crystal & space group & method & result \\
\hline
PbCd$_{2}$SrTeSe$_{3}$ & Pm & LDA & formation energy -0.79 eV per atom \\
CaZrTi2O7 & C2 & SOGGA & theoretical lowest direct bandgap 3.833 eV \\